r²SCAN run on ordered Cd₀.₅Hg₀.₂₅Zn₀.₂₅Te (space group Pmm2), Cd_{Zn}⁰ defect, vs. pure elements, 32 atoms/cell finished: energy of formation = -0.04 eV
r²SCAN run on Ba₈RhAu₄ (space group R3̄m), Rh_{Au}⁰ defect (site 1 of 2), vs. pure elements, 26 atoms/cell finished: energy of formation = 1.86 eV
r²SCAN+D4 run on ordered Ga₀.₁₂₅Al₀.₈₇₅N (space group Fmm2), V_{Al}⁰ defect (site 2 of 4), vs. pure elements, 48 atoms/cell finished: energy of formation = 8.68 eV
GGA-PBEsol run on FePtCu₂ (space group I4̄m2), V_{Fe}⁰ defect, vs. pure elements, 32 atoms/cell finished: energy of formation = 0.96 eV
r²SCAN run on FeVO₄ (iron(III) vanadate) (space group Imma), Vac_{V}⁰ defect, vs. pure elements, 24 atoms/cell (remark: doubtful) finished: energy of formation = 11.64 eV
HSE run on Rh₂Sb (space group Pnma), V_{Sb}⁰ defect, Rh-rich environment, 24 atoms per supercell (remark: doubtful: it includes the strain energy of another functional's geometry) finished: energy of formation = 2.86 eV
GGA-PBEsol run on Pt₄Cu₅Ge (space group P1̄), V_{Pt}⁰ defect (next to 7 Cu, 2 Ge and 3 Pt), vs. pure elements, 30 atoms/cell finished: energy of formation = 1.45 eV
r²SCAN+D3(BJ) run on In2NAs (space group P1), neutral As vacancy (site 1 of 3), 24-atom cell, from the pure elements finished: energy of formation = 1.73 eV
MACE-MPA-0 (machine-learned potential) run on CuMnZrS4 (space group Imma), neutral Mn-on-Zr antisite, 28-atom cell, from the pure elements finished: energy of formation = 2.94 eV
r²SCAN run on CaCo₂SiGe (space group I4mm), Nᵢ⁰ defect, vs. pure elements, 25 atoms/cell finished: energy of formation = -0.07 eV
MACE-MPA-0 (machine-learned potential) run on CaLa₃Te₄ (space group Cmmm), V_{Ca}⁰ defect, vs. pure elements, 32 atoms/cell finished: energy of formation = 1.46 eV
GGA-PBEsol run on BaMg₂MnSe₄ (space group P2₁/m), V_{Ba}⁰ defect, vs. pure elements, 32 atoms/cell finished: energy of formation = 4.93 eV
GGA-PBEsol run on La₂TiIr₄P₃ (space group P4̄m2), Ti_{Ir}⁰ defect (site 3 of 3), vs. pure elements, 30 atoms/cell finished: energy of formation = 2.56 eV
LDA run on Cd₂OS (space group Cm), V_{S}⁰ defect (site 1 of 2), vs. pure elements, 32 atoms/cell (remark: doubtful: it includes the strain energy of another functional's geometry) finished: energy of formation = 2.62 eV
mBEEF run on Cd₅ZnS₅Te (space group P3m1), Znᵢ⁰ defect, vs. pure elements, 36 atoms/cell (remark: doubtful: it includes the strain energy of another functional's geometry) finished: energy of formation = 1.85 eV
PET-OMat-S (machine-learned potential) run on Sc₃S₂ (space group R3̄m), V_{S}⁰ defect, Sc-rich environment, 35 atoms per supercell finished: energy of formation = 0.34 eV
MACE-MPA-0 (machine-learned potential) run on Au₄AgCu₂Sn₅ (space group P3m1), V_{Cu}⁰ defect (next to 3 Ag, 2 Au and 3 Sn), vs. pure elements, 36 atoms/cell finished: energy of formation = 0.19 eV
MS1 run on Sr₅Zn₆ (space group Cmmm), V_{Zn}⁰ defect (site 1 of 3), Sr-rich environment, 33 atoms per supercell (remark: doubtful: it includes the strain energy of another functional's geometry) finished: energy of formation = 0.31 eV
r²SCAN+rVV10 run on Ca₃CrN₃ (space group Cmcm), V_{Ca}⁰ defect (site 1 of 2), vs. pure elements, 28 atoms/cell (remark: doubtful: it includes the strain energy of another functional's geometry) finished: energy of formation = 1.98 eV
GGA-PBEsol run on FrRb₂Br₃ (space group P3̄m1), Fr_{Rb}⁰ defect, vs. pure elements, 24 atoms/cell finished: energy of formation = 0.16 eV
GGA-PBEsol run on ordered TiTa₀.₇₅Nb₀.₂₅C₂ (space group P1̄), Nb_{Ta}⁰ defect (site 1 of 2), vs. pure elements, 32 atoms/cell finished: energy of formation = 0.20 eV
mBEEF run on YScSb₂ (space group P3̄m1), V_{Sc}⁰ defect, vs. pure elements, 36 atoms/cell (remark: doubtful: it includes the strain energy of another functional's geometry) finished: energy of formation = 4.36 eV
PET-MAD-S 1.6 (machine-learned potential) run on Sr2AuCu3Sn4 (space group P-4m2), neutral Sr vacancy, 30-atom cell, from the pure elements finished: energy of formation = 3.36 eV
GGA-PBEsol run on BaCo₂Ga₉ (space group P6/mmm), Ga_{Co}⁰ defect, vs. pure elements, 24 atoms/cell finished: energy of formation = 3.08 eV